Crystal & Space group & Case & Theory & Result \\
\hline
CdHgZn$_{2}$S$_{4}$ & R3m, No. 160 & -4.5% uniaxial deformation along [11$\bar{2}$0] & LDA & E$_{strain}$ 9.403 meV per atom; uniaxial stress (tension positive) -3.116 GPa \\
cubic BP & - & -1% uniaxial deformation along [110] & GGA-PBEsol & E$_{strain}$ 1.421 meV per atom; uniaxial stress (tension positive) -3.927 GPa \\
H$_{4}$NF-III & - & +3% shear deformation between [110] and [001] & SevenNet-0 (machine-learned potential) & E$_{strain}$ -0.006 meV per atom; shearing stress (τ) 0.005 GPa \\
MgHfN$_{2}$ & I4$_{1}$/amd, No. 141 & uniaxially strained by +3.6% along [100], zero transverse strain & PET-OMat-S (machine-learned potential) & E$_{strain}$ 16.71 meV per atom; uniaxial stress (tension positive) 12.20 GPa \\
Sn$_{7}$Ge$_{4}$Si & P3m1, No. 156 & biaxially strained by +2.4% in the (0001) plane, cell otherwise fixed & MACE-MPA-0 (machine-learned potential) & E$_{strain}$ 9.783 meV per atom; average of the two in-plane principal stresses (tension taken as positive) 2.040 GPa \\
MnFe$_{2}$ & Cmcm, No. 63 & (100) in-plane biaxial strain of -1.2% & MEAM (force field) & E$_{strain}$ 1.982 meV per atom; average of the two in-plane principal stresses (tension taken as positive) -2.162 GPa \\
In$_{3}$GaN$_{4}$ & I$\bar{4}$2m, No. 121 & biaxially strained by +3% in the (001) plane, cell otherwise fixed & GGA-PBEsol & E$_{strain}$ 23.56 meV per atom; average of the two in-plane principal stresses (tension taken as positive) 8.287 GPa \\
ZnSnP$_{2}$ & P$\bar{4}$m2, No. 115 & (001) in-plane biaxial strain of +1% & r²SCAN & E$_{strain}$ 1.590 meV per atom; average of the two in-plane principal stresses (tension taken as positive) 1.161 GPa \\